DFT results

Q: What does DFT (LDA) give for Al5Ga3P4As4 (Cm)?
A: The electron effective mass is 0.22 mₑ.

Task: estimate the hybrid DFT (HSE06) result for a lutetium dopant on a titanium site (Lu_Ti) in cubic titanium disulfide (substituted fraction x = 1/16).
Answer: calculated max. energy gap near E_F 0.369 eV and calculated ε(lowest unoccupied) − ε(highest occupied) 0.000 eV
Experiment gives undoped TiS2 (P-3m1) a band gap of 0.2 eV (approximate, degenerate semiconductor).

Task: estimate the hybrid DFT (HSE06) result for F substituting for O (3-fold site) in Na2MnTeO6 (R3) (1 in 24).
Answer: substitutional energy -1.55 eV

Q: What does MS-B86bl give for a (010)-oriented monoclinic HgAg2GeSSe3 surface (Cm) (thickness t = 12.4 Å)?
A: The valence band maximum below the vacuum level is 5.75 eV.

Task: estimate the DFT (PBEsol) result for a (100)-oriented monoclinic Rh4Cr3 surface (C2/m) (thickness t = 8.2 Å) (remark: doubtful).
Answer: surface energy γ 2.89 J/m2

Q: What does DFT (PBEsol) give for Sr substituting for Ca in Ca6Sn2NS (Fm-3m) (1 in 18)?
A: The substitutional energy is 0.29 eV.

Q: What does PET-OMat-S (machine-learned potential) give for an antimony dopant on a titanium site (Sb_Ti) in hexagonal MoTiSSe3 (P-6m2) (substituted fraction x = 1/6) (remark: doubtful: it includes the strain energy of another functional's geometry)?
A: The substitutional energy is 4.09 eV.

Q: What does DFT (r2SCAN) give for CaFeNiSi2 (I-4m2)?
A: The DOS within ~0.2 eV of E_F is 0.390 states/eV per atom.

Task: estimate the hybrid DFT (HSE06) result for the (010) surface of ScBi3Se6 (P21/m) (8.0 Å film) (remark: doubtful: it includes the strain energy of another functional's geometry).
Answer: surface energy γ 0.25 J/m2

Q: What does hybrid DFT (HSE06) give for trigonal Sn2FeBa3O9 (P-3m1)?
A: The calculated E_g is 0.00 eV.

Q: What does DFT (r2SCAN) give for an iron dopant on a cobalt site (Fe_Co) in hexagonal Co6HfSi6 (P6/mmm) (16.7% Fe-doped)?
A: The a-axis length is 4.853 Å, the c is 7.519 Å, the mean dopant-site bond length (CN = 10) is 2.424 Å and the change in average atomic volume is 0.779 %.

Q: What does r2SCAN+D3(BJ) give for triclinic MgCaP2Te5Se (P1)?
A: The average volume per atom is 30.5 Å³/atom.